compound	symmetry	functional	result
MgSr2BaSi2O8	P-3m1	r2SCAN	zz component of the Ba electric-field-gradient tensor in its principal axis system -13.3 ×10²¹ V/m²; asymmetry parameter of the electric field gradient at Ba 0.00; magnitude of e²qQ/h at the Ba site 76.0 MHz; highest NQR transition frequency for Ba 38.0 MHz; zz component of the Sr electric-field-gradient tensor in its principal axis system -3.74 ×10²¹ V/m²; asymmetry parameter of the electric field gradient at Sr 0.00
Ca3H5Cl	Cmcm	r2SCAN	zz component of the Cl electric-field-gradient tensor in its principal axis system 1.38 ×10²¹ V/m²; asymmetry parameter of the electric field gradient at Cl 0.66; magnitude of e²qQ/h at the Cl site 2.73 MHz; highest NQR transition frequency for Cl 1.46 MHz
Ni4CaAsP2	P4/mmm	r2SCAN	zz component of the Ca electric-field-gradient tensor in its principal axis system -0.72 ×10²¹ V/m²; asymmetry parameter of the electric field gradient at Ca 0.00; magnitude of e²qQ/h at the Ca site 0.708 MHz; highest NQR transition frequency for Ca 0.152 MHz; zz component of the Ni electric-field-gradient tensor in its principal axis system -3.05 ×10²¹ V/m²; asymmetry parameter of the electric field gradient at Ni 0.42
Co4VGe2	R-3m	r2SCAN	zz component of the V electric-field-gradient tensor in its principal axis system -0.61 ×10²¹ V/m²; asymmetry parameter of the electric field gradient at V 0.30; magnitude of e²qQ/h at the V site 0.761 MHz; highest NQR transition frequency for V 0.162 MHz; zz component of the Ge electric-field-gradient tensor in its principal axis system 0.82 ×10²¹ V/m²; asymmetry parameter of the electric field gradient at Ge 0.01
MgYLiCl6	P-31c	r2SCAN	zz component of the Mg electric-field-gradient tensor in its principal axis system 0.008 ×10²¹ V/m²; asymmetry parameter of the electric field gradient at Mg 0.00; magnitude of e²qQ/h at the Mg site 0.036 MHz; highest NQR transition frequency for Mg 0.011 MHz; zz component of the Cl electric-field-gradient tensor in its principal axis system -6.36 ×10²¹ V/m²; asymmetry parameter of the electric field gradient at Cl 0.35
ScY3Ba3Te8	R-3m	r²SCAN+rVV10	zz component of the Sc electric-field-gradient tensor in its principal axis system -0.16 ×10²¹ V/m²; asymmetry parameter of the electric field gradient at Sc 0.00; magnitude of e²qQ/h at the Sc site 0.860 MHz; highest NQR transition frequency for Sc 0.184 MHz
NaPbI3	R3c	r²SCAN+rVV10	zz component of the I electric-field-gradient tensor in its principal axis system 24.0 ×10²¹ V/m²; asymmetry parameter of the electric field gradient at I 0.48; magnitude of e²qQ/h at the I site 399 MHz; highest NQR transition frequency for I 115 MHz
IrHCl4	C2/c	r²SCAN+rVV10	zz component of the H electric-field-gradient tensor in its principal axis system 0.45 ×10²¹ V/m²; asymmetry parameter of the electric field gradient at H 0.08; magnitude of e²qQ/h at the H site 0.031 MHz; highest NQR transition frequency for H 0.024 MHz
GaHfScGe3	Amm2	r2SCAN	zz component of the Sc electric-field-gradient tensor in its principal axis system 0.67 ×10²¹ V/m²; asymmetry parameter of the electric field gradient at Sc 0.30; magnitude of e²qQ/h at the Sc site 3.55 MHz; highest NQR transition frequency for Sc 0.754 MHz; zz component of the Hf electric-field-gradient tensor in its principal axis system -2.83 ×10²¹ V/m²; asymmetry parameter of the electric field gradient at Hf 0.01
Ag2SrTe2	Pnma	r²SCAN+rVV10	zz component of the Sr electric-field-gradient tensor in its principal axis system -2.84 ×10²¹ V/m²; asymmetry parameter of the electric field gradient at Sr 0.59; magnitude of e²qQ/h at the Sr site 20.9 MHz; highest NQR transition frequency for Sr 3.39 MHz
CuEuSb	P63/mmc	r2SCAN	zz component of the Eu electric-field-gradient tensor in its principal axis system -1.42 ×10²¹ V/m²; asymmetry parameter of the electric field gradient at Eu 0.00; magnitude of e²qQ/h at the Eu site 31.1 MHz; highest NQR transition frequency for Eu 9.32 MHz; zz component of the Cu electric-field-gradient tensor in its principal axis system 6.70 ×10²¹ V/m²; asymmetry parameter of the electric field gradient at Cu 0.00
ZnRb2Se2	Ibam	r²SCAN+rVV10	zz component of the Rb electric-field-gradient tensor in its principal axis system -2.58 ×10²¹ V/m²; asymmetry parameter of the electric field gradient at Rb 0.72; magnitude of e²qQ/h at the Rb site 8.32 MHz; highest NQR transition frequency for Rb 4.51 MHz; zz component of the Zn electric-field-gradient tensor in its principal axis system -1.12 ×10²¹ V/m²; asymmetry parameter of the electric field gradient at Zn 0.68
ZrLa3K3Se8	R-3m	r²SCAN+rVV10	zz component of the K electric-field-gradient tensor in its principal axis system -1.25 ×10²¹ V/m²; asymmetry parameter of the electric field gradient at K 0.18; magnitude of e²qQ/h at the K site 1.82 MHz; highest NQR transition frequency for K 0.916 MHz; zz component of the La electric-field-gradient tensor in its principal axis system 6.19 ×10²¹ V/m²; asymmetry parameter of the electric field gradient at La 0.15
AuRh2Ge4	R-3m	r2SCAN	zz component of the Rh electric-field-gradient tensor in its principal axis system -3.15 ×10²¹ V/m²; asymmetry parameter of the electric field gradient at Rh 0.00
Ga3Mg5La	Cmcm	r2SCAN	zz component of the La electric-field-gradient tensor in its principal axis system 7.09 ×10²¹ V/m²; asymmetry parameter of the electric field gradient at La 0.44; magnitude of e²qQ/h at the La site 35.3 MHz; highest NQR transition frequency for La 7.42 MHz
La2NiCuBi4	P-4m2	r²SCAN+rVV10	zz component of the La electric-field-gradient tensor in its principal axis system -2.01 ×10²¹ V/m²; asymmetry parameter of the electric field gradient at La 0.84; magnitude of e²qQ/h at the La site 10.0 MHz; highest NQR transition frequency for La 1.99 MHz; zz component of the Cu electric-field-gradient tensor in its principal axis system 0.32 ×10²¹ V/m²; asymmetry parameter of the electric field gradient at Cu 0.00
Ga3PdBa2Ge4	P-4m2	r2SCAN	zz component of the Ba electric-field-gradient tensor in its principal axis system -3.38 ×10²¹ V/m²; asymmetry parameter of the electric field gradient at Ba 0.46; magnitude of e²qQ/h at the Ba site 19.3 MHz; highest NQR transition frequency for Ba 9.96 MHz; zz component of the Pd electric-field-gradient tensor in its principal axis system -2.52 ×10²¹ V/m²; asymmetry parameter of the electric field gradient at Pd 0.00
NpY3Rb4S8	R-3m	r²SCAN+rVV10	zz component of the Y electric-field-gradient tensor in its principal axis system 2.34 ×10²¹ V/m²; asymmetry parameter of the electric field gradient at Y 0.13
Be2CsPH2	Cmcm	r2SCAN	zz component of the Cs electric-field-gradient tensor in its principal axis system -4.68 ×10²¹ V/m²; asymmetry parameter of the electric field gradient at Cs 0.90; magnitude of e²qQ/h at the Cs site 0.388 MHz; highest NQR transition frequency for Cs 0.076 MHz; zz component of the Be electric-field-gradient tensor in its principal axis system -0.27 ×10²¹ V/m²; asymmetry parameter of the electric field gradient at Be 0.47
Mg2AgSn	P21/m	r2SCAN	zz component of the Ag electric-field-gradient tensor in its principal axis system 4.60 ×10²¹ V/m²; asymmetry parameter of the electric field gradient at Ag 0.05; zz component of the Sn electric-field-gradient tensor in its principal axis system 12.0 ×10²¹ V/m²; asymmetry parameter of the electric field gradient at Sn 0.43
Ti4InTe8	R-3m	r²SCAN+rVV10	zz component of the In electric-field-gradient tensor in its principal axis system -2.55 ×10²¹ V/m²; asymmetry parameter of the electric field gradient at In 0.00; magnitude of e²qQ/h at the In site 47.6 MHz; highest NQR transition frequency for In 7.94 MHz
C18H14O	P21	r²SCAN+rVV10	zz component of the O electric-field-gradient tensor in its principal axis system -16.0 ×10²¹ V/m²; asymmetry parameter of the electric field gradient at O 0.95; magnitude of e²qQ/h at the O site 9.93 MHz; highest NQR transition frequency for O 2.65 MHz
K4(O2)6Cl	Im-3	r2SCAN	zz component of the K electric-field-gradient tensor in its principal axis system 1.51 ×10²¹ V/m²; asymmetry parameter of the electric field gradient at K 0.02; magnitude of e²qQ/h at the K site 2.20 MHz; highest NQR transition frequency for K 1.10 MHz; zz component of the Cl electric-field-gradient tensor in its principal axis system -0.009 ×10²¹ V/m²; asymmetry parameter of the electric field gradient at Cl 0.07
BaBeAsO4F	Cc	r2SCAN	zz component of the F electric-field-gradient tensor in its principal axis system 4.58 ×10²¹ V/m²; asymmetry parameter of the electric field gradient at F 0.19
Co2BaB2	I4/mmm	r2SCAN	zz component of the Ba electric-field-gradient tensor in its principal axis system -27.4 ×10²¹ V/m²; asymmetry parameter of the electric field gradient at Ba 0.00; magnitude of e²qQ/h at the Ba site 156 MHz; highest NQR transition frequency for Ba 78.2 MHz; zz component of the Co electric-field-gradient tensor in its principal axis system 2.01 ×10²¹ V/m²; asymmetry parameter of the electric field gradient at Co 0.00
Hf4C2Te	R-3m	r2SCAN	zz component of the C electric-field-gradient tensor in its principal axis system 0.07 ×10²¹ V/m²; asymmetry parameter of the electric field gradient at C 0.00; zz component of the Te electric-field-gradient tensor in its principal axis system 16.5 ×10²¹ V/m²; asymmetry parameter of the electric field gradient at Te 0.00
RhCo3La2As4	P-4m2	r2SCAN	zz component of the La electric-field-gradient tensor in its principal axis system -1.40 ×10²¹ V/m²; asymmetry parameter of the electric field gradient at La 0.95; magnitude of e²qQ/h at the La site 6.99 MHz; highest NQR transition frequency for La 1.35 MHz; zz component of the Rh electric-field-gradient tensor in its principal axis system -2.05 ×10²¹ V/m²; asymmetry parameter of the electric field gradient at Rh 0.00
CaMgZnGa2	I-4m2	r2SCAN	zz component of the Ga electric-field-gradient tensor in its principal axis system -2.31 ×10²¹ V/m²; asymmetry parameter of the electric field gradient at Ga 0.94; magnitude of e²qQ/h at the Ga site 9.56 MHz; highest NQR transition frequency for Ga 5.44 MHz
CoLa2Ba2Te2O12	R-3	r²SCAN+U	zz component of the Te electric-field-gradient tensor in its principal axis system 4.14 ×10²¹ V/m²; asymmetry parameter of the electric field gradient at Te 0.02
ZnPd9Ta2	P4/mmm	r2SCAN	zz component of the Ta electric-field-gradient tensor in its principal axis system 0.81 ×10²¹ V/m²; asymmetry parameter of the electric field gradient at Ta 0.00; magnitude of e²qQ/h at the Ta site 61.9 MHz; highest NQR transition frequency for Ta 13.3 MHz; zz component of the Zn electric-field-gradient tensor in its principal axis system 0.70 ×10²¹ V/m²; asymmetry parameter of the electric field gradient at Zn 0.00
Cu4ScSi2	P42/mnm	r2SCAN	zz component of the Sc electric-field-gradient tensor in its principal axis system -1.14 ×10²¹ V/m²; asymmetry parameter of the electric field gradient at Sc 0.51; magnitude of e²qQ/h at the Sc site 6.07 MHz; highest NQR transition frequency for Sc 1.27 MHz; zz component of the Cu electric-field-gradient tensor in its principal axis system -0.83 ×10²¹ V/m²; asymmetry parameter of the electric field gradient at Cu 0.40
PtPd6Ba2Si	C2/m	r2SCAN	zz component of the Ba electric-field-gradient tensor in its principal axis system 2.51 ×10²¹ V/m²; asymmetry parameter of the electric field gradient at Ba 0.02; magnitude of e²qQ/h at the Ba site 14.3 MHz; highest NQR transition frequency for Ba 7.16 MHz; zz component of the Si electric-field-gradient tensor in its principal axis system -4.98 ×10²¹ V/m²; asymmetry parameter of the electric field gradient at Si 0.15